DFT results

At the r2SCAN level, a Ga atom (bonded to 4 O; to 5 O without the defect; 2.36 Å from the defect) at an O vacancy holding one H (charge +1; as H on metal; the missing O was bonded to 1 In and 3 Ga; nearest metals Ga at 2.0 Å, In at 2.3 Å, Ga at 2.4 Å, Ga at 2.9 Å and In at 3.6 Å) in amorphous indium-gallium oxide (1:5 In:Ga) (remark: such values missed their lab check; a learned potential made the glass) shows a ⁷¹Ga NMR quadrupolar coupling parameter C_Q of 22.5 MHz and a η_Q of 0.23.
At the HSE06 on r2SCAN geometries level, a Ga atom (bonded to 4 O; 3.07 Å from the defect) at an O vacancy holding two H (charge +2; as one H on metal and a hydroxyl; the missing O was bonded to 3 Ga; nearest metals Ga at 1.8 Å, Ga at 1.9 Å, Ga at 2.4 Å, Ga at 3.1 Å and Ga at 3.5 Å) in Ga2O3 in the amorphous state (remark: such values missed their lab check; a learned potential made the glass) shows a ⁷¹Ga NMR quadrupolar coupling parameter C_Q of 28.1 MHz.
At the LAK on r2SCAN geometries level, a Ga atom (with a share of the trapped electrons; neighbours O at 1.85, 1.88 and 1.98 Å; nearest metal Ga at 2.40 Å; 5.26 Å from the defect) at interstitial H (charge -1; as a hydroxyl; nearest metals Zn at 2.6 Å, In at 2.6 Å, In at 2.7 Å, Ga at 3.0 Å and Ga at 3.1 Å) in amorphous In-Ga-Zn oxide (In:Ga:Zn = 1:3:2) (remark: such values missed their lab check; a learned potential made the glass; metals trap two of the electrons, and in HSE06 such forms are almost never as stable as charge +1) shows a ⁷¹Ga NMR quadrupolar coupling parameter C_Q of -24.8 MHz and a η_Q of 0.74.
At the r2SCAN level, a Ga atom (bonded to 4 O at 1.83 to 1.88 Å) in In-Ga-Zn oxide (amorphous, 1:4:1 metal atomic ratio) (defect-free, quenched sample 1) (remark: such values missed their lab check; a learned potential made the glass) shows a ⁷¹Ga NMR quadrupolar coupling parameter C_Q of 13.7 MHz and a η_Q of 0.51.
According to r2SCAN, a Ga atom (bonded to 4 O; 3.63 Å from the defect) at interstitial H (charge +1; as a hydroxyl; nearest metals Ga at 2.6 Å, In at 2.6 Å, Zn at 2.6 Å, Zn at 2.9 Å and Ga at 3.2 Å) in InGaZnO4 in the amorphous state (remark: such values missed their lab check; a learned potential made the glass; includes a lasting rearrangement of the glass) has a ⁷¹Ga NMR quadrupolar coupling parameter C_Q of -11.7 MHz and a η_Q of 0.34.
According to r2SCAN, a Ga atom (bonded to 4 O at 1.85 to 1.97 Å) in amorphous gallium-zinc oxide (5:1 Ga:Zn) (defect-free, quenched sample 1) (remark: such values missed their lab check; a learned potential made the glass; the sign means little, as η is near 1) has a ⁷¹Ga NMR quadrupolar coupling parameter C_Q of -16.5 MHz and a η_Q of 0.92.
According to r2SCAN, a Ga atom (with a share of the trapped electrons; neighbours O at 1.86, 1.87 and 1.90 Å; nearest metal In at 2.57 Å; 1.85 Å from the defect) at an O vacancy holding one H (charge -1; as H on metal; the missing O was bonded to 2 In, 1 Ga and 1 Zn; nearest metals Ga at 1.9 Å, Zn at 1.9 Å, In at 2.1 Å, In at 2.3 Å and In at 3.7 Å) in In-Ga-Zn oxide (amorphous, 3:1:2 metal atomic ratio) (remark: such values missed their lab check; a learned potential made the glass; metals trap two of the electrons, and in HSE06 such forms are almost never as stable as charge +1) has a ⁷¹Ga NMR quadrupolar coupling parameter C_Q of -12.9 MHz and a η_Q of 0.78.
According to r2SCAN, a Ga atom (bonded to 4 O; 2.87 Å from the defect) at interstitial H (charge +1; as a hydroxyl; nearest metals Ga at 2.4 Å, In at 2.5 Å, Zn at 2.8 Å, Ga at 2.9 Å and In at 3.4 Å) in amorphous In-Ga-Zn oxide (In:Ga:Zn = 2:2:1) (remark: such values missed their lab check; a learned potential made the glass) has a ⁷¹Ga NMR quadrupolar coupling parameter C_Q of 21.4 MHz and a η_Q of 0.23.
At the HSE06 on r2SCAN geometries level, a Ga atom (bonded to 4 O; to 5 O without the defect; 2.05 Å from the defect) at an O vacancy (charge +2; the missing O was bonded to 2 In, 1 Ga and 1 Zn; nearest metals Ga at 2.0 Å, In at 2.1 Å, In at 2.5 Å, Zn at 2.6 Å and Zn at 3.2 Å) in In-Ga-Zn oxide (amorphous, 4:2:3 metal atomic ratio) (remark: such values missed their lab check; a learned potential made the glass) shows a ⁷¹Ga NMR quadrupolar coupling parameter C_Q of 16.0 MHz.
At the HSE06 on r2SCAN geometries level, a Ga atom (bonded to 5 O; 3.79 Å from the defect) at an O vacancy holding one H (charge -1; as H on metal; the missing O was bonded to 2 In and 1 Ga; nearest metals In at 1.7 Å, In at 1.8 Å, In at 2.1 Å, In at 3.0 Å and In at 3.6 Å) in In-Ga-Zn oxide (amorphous, 4:1:1 metal atomic ratio) (remark: such values missed their lab check; a learned potential made the glass; it may ionize in a larger cell; metals trap two of the electrons, and in HSE06 such forms are almost never as stable as charge +1) shows a ⁷¹Ga NMR quadrupolar coupling parameter C_Q of -6.8 MHz.
At the LAK on r2SCAN geometries level, a Ga atom (bonded to 4 O; 2.55 Å from the defect) at interstitial H (charge +1; as a hydroxyl; nearest metals Ga at 2.6 Å, In at 2.6 Å, Ga at 2.7 Å, In at 2.8 Å and In at 3.0 Å) in In-Ga-Zn oxide (amorphous, 2:3:1 metal atomic ratio) (remark: such values missed their lab check; a learned potential made the glass) shows a ⁷¹Ga NMR quadrupolar coupling parameter C_Q of -25.0 MHz.
At the LAK on r2SCAN geometries level, a Ga atom (bonded to 4 O; 3.47 Å from the defect) at interstitial H (charge +1; as a hydroxyl; nearest metals Ga at 2.4 Å, Zn at 2.7 Å, In at 2.7 Å, Ga at 2.8 Å and In at 3.0 Å) in In-Ga-Zn oxide (amorphous, 1:2:1 metal atomic ratio) (remark: such values missed their lab check; a learned potential made the glass) shows a ⁷¹Ga NMR quadrupolar coupling parameter C_Q of 11.0 MHz.